Ni<sub>4</sub>Cu<sub>5</sub>Sn<sub>3</sub> (space group P3m1) was studied in r2SCAN meta-GGA, where its N(E) within ~0.4 eV of E<sub>F</sub> equals 0.414 states/eV per atom.
VO<sub>2</sub> (vanadium(IV) oxide) (space group Pmc2<sub>1</sub>) (at 3 GPa) was studied in DFT (PBE) (remark: not the ground state; doubtful: the cells may differ in a second way, such as a distortion that only some of them made, so their differences needn't come from the stated change), where its N(E) within ~0.4 eV of E<sub>F</sub> equals 0.706 states/eV per atom, its spin polarization ratio near the Fermi energy equals 5.58 % and its largest single-site spin moment (m<sub>max</sub>) equals 0.718 μB.
Bi<sub>2</sub>Se (space group P-3m1) (+3% biaxial strain parallel to (10-10), zero out-of-plane strain) was studied in DFT (PBE) (remark: doubtful), where its N(E) within ~0.4 eV of E<sub>F</sub> equals 0.495 states/eV per atom and its strain energy per atom equals 12.02 meV per atom.
LiCu<sub>2</sub>F<sub>5</sub> (space group Cmcm) (+1.2% uniaxial strain parallel to [001]) was studied in DFT (PBEsol), where its N(E) within ~0.4 eV of E<sub>F</sub> equals 0.395 states/eV per atom, its spin polarization ratio near the Fermi energy equals -80.92 %, its largest single-site spin moment (m<sub>max</sub>) equals 0.717 μB, its strain energy per atom equals 0.483 meV per atom and its uniaxial tensile stress (negative in compression) equals 1.014 GPa.
Within TPSS, ordered W<sub>0.375</sub>Mo<sub>0.625</sub>N (space group P-6m2) is found to have a N(E) within ~0.4 eV of E<sub>F</sub> of 0.386 states/eV per atom.
Within WC, TaVN<sub>2</sub> (space group P-6) (+1.5% uniaxial strain parallel to [1-100]) is found to have a N(E) within ~0.4 eV of E<sub>F</sub> of 0.328 states/eV per atom.
Within DFT (PBE), Re3O4 (space group R-3m) (at 6 GPa) is found to have a N(E) within ~0.4 eV of E<sub>F</sub> of 0.435 states/eV per atom.
Within GFN1-xTB (tight binding), Mo3ReS6Se2 (space group P3m1) (remark: doubtful: it relaxed to a cell whose proportions differ from the given one's by over 8%) is found to have a N(E) within ~0.4 eV of E<sub>F</sub> of 0.273 states/eV per atom.
ZrMo<sub>3</sub>N<sub>4</sub> (space group P-3m1) was studied in DFT (PBEsol), where its N(E) within ~0.4 eV of E<sub>F</sub> equals 0.392 states/eV per atom.
Within r2SCAN meta-GGA, Al<sub>3</sub>As<sub>2</sub>Sb (space group P2/m) is found to have a N(E) within ~0.4 eV of E<sub>F</sub> of 0.349 states/eV per atom.
Within DFT-LDA, Ba<sub>3</sub>Au<sub>2</sub> (space group R-3) ((0001) in-plane biaxial strain of +2%) is found to have a N(E) within ~0.4 eV of E<sub>F</sub> of 0.838 states/eV per atom.
Within DFT (PBE), LaFe4P12 (space group Im-3) (remark: doubtful) is found to have a N(E) within ~0.4 eV of E<sub>F</sub> of 0.292 states/eV per atom.
Within DFT (PBEsol), Ti<sub>3</sub>Cr<sub>3</sub>Al<sub>2</sub>C<sub>4</sub> (space group P-3m1) is found to have a N(E) within ~0.4 eV of E<sub>F</sub> of 0.615 states/eV per atom, a spin polarization ratio near the Fermi energy of 6.21 % and a largest single-site spin moment (m<sub>max</sub>) of 0.161 μB.
Ni2CuSn (space group P3m1) (-1.5% biaxial strain in the (0001) plane) was studied in r2SCAN meta-GGA, where its N(E) within ~0.4 eV of E<sub>F</sub> equals 0.524 states/eV per atom, its strain energy per atom equals 6.160 meV per atom and its average of the two in-plane principal stresses (tension taken as positive) equals -5.211 GPa.
TiRuO<sub>4</sub> (space group P-42<sub>1</sub>m) ((100) in-plane biaxial strain of -0.5%) was studied in DFT-LDA, where its N(E) within ~0.4 eV of E<sub>F</sub> equals 0.470 states/eV per atom, its strain energy per atom equals 0.266 meV per atom and its average of the two in-plane principal stresses (tension taken as positive) equals -1.015 GPa.
Within DFT (PBE), ordered Sn<sub>0.25</sub>Si<sub>1.25</sub>Ge<sub>0.5</sub>C (space group P3m1) is found to have a N(E) within ~0.4 eV of E<sub>F</sub> of 0.158 states/eV per atom.
Within LAK, TaNb2WCo8 (space group R3m) (no spin) is found to have a N(E) within ~0.4 eV of E<sub>F</sub> of 1.404 states/eV per atom.
Al<sub>4</sub>TaC<sub>4</sub> (space group P-3m1) was studied in DFT (PBE), where its N(E) within ~0.4 eV of E<sub>F</sub> equals 0.112 states/eV per atom.
Within r2SCAN meta-GGA, FeNbAs<sub>2</sub>Cl<sub>2</sub> (space group P-6m2) (magnetic moments reversed on every other (0001) plane) is found to have a N(E) within ~0.4 eV of E<sub>F</sub> of 0.514 states/eV per atom and a largest single-site spin moment (m<sub>max</sub>) of 2.202 μB.
RuCo<sub>3</sub>NiSi<sub>10</sub> (space group Imm2) ((001) in-plane biaxial strain of +1%) was studied in r2SCAN meta-GGA, where its N(E) within ~0.4 eV of E<sub>F</sub> equals 0.339 states/eV per atom, its strain energy per atom equals 2.233 meV per atom and its average of the two in-plane principal stresses (tension taken as positive) equals 2.692 GPa.
TiTaNbRu<sub>3</sub> (space group Pmm2) was studied in r2SCAN meta-GGA, where its N(E) within ~0.4 eV of E<sub>F</sub> equals 0.735 states/eV per atom.
Si<sub>6</sub>Ge<sub>5</sub>Sn (space group P3m1) was studied in SCAN, where its N(E) within ~0.4 eV of E<sub>F</sub> equals 0.063 states/eV per atom.
Within DFT (PBE), Pt7NiGe2Si6 (space group Pm) (+1.6% uniaxial strain along [100], other dimensions held) is found to have a N(E) within ~0.4 eV of E<sub>F</sub> of 0.267 states/eV per atom.
SbB<sub>7</sub>N<sub>8</sub> (space group P-6m2) was studied in DFT-LDA, where its N(E) within ~0.4 eV of E<sub>F</sub> equals 0.110 states/eV per atom.
Within PBE+D3(BJ), W2MoReSe8 (space group Pm) is found to have a N(E) within ~0.4 eV of E<sub>F</sub> of 0.298 states/eV per atom.
Within DFT (PBEsol), TiVO4 (space group Pc) is found to have a N(E) within ~0.4 eV of E<sub>F</sub> of 0.380 states/eV per atom, a spin polarization ratio near the Fermi energy of 82.64 % and a largest single-site spin moment (m<sub>max</sub>) of 0.713 μB.
CsW<sub>2</sub>N<sub>6</sub> (space group Fd-3m) (at the lattice parameters of CsW<sub>2</sub>O<sub>6</sub>) was studied in AM05, where its N(E) within ~0.4 eV of E<sub>F</sub> equals 0.933 states/eV per atom.
Within DFT (PBE), K<sub>3</sub>SbBi<sub>2</sub>O<sub>9</sub> (space group P4/mmm) (remark: doubtful) is found to have a N(E) within ~0.4 eV of E<sub>F</sub> of 0.220 states/eV per atom.
Within rVV10, Ge5C7 (space group P3m1) is found to have a N(E) within ~0.4 eV of E<sub>F</sub> of 0.147 states/eV per atom.
ordered Sn<sub>0.5</sub>Ge<sub>0.5</sub> (space group Cm) was studied in DFT (PBE), where its N(E) within ~0.4 eV of E<sub>F</sub> equals 0.155 states/eV per atom.
Within LDA (VWN), HfMoSi<sub>4</sub> (space group Cmme) (at the lattice parameters of WMoSi<sub>4</sub>) (remark: doubtful) is found to have a N(E) within ~0.4 eV of E<sub>F</sub> of 0.292 states/eV per atom.
Sn<sub>6</sub>C<sub>5</sub>Ge (space group P3m1) was studied in r2SCAN meta-GGA, where its N(E) within ~0.4 eV of E<sub>F</sub> equals 0.116 states/eV per atom.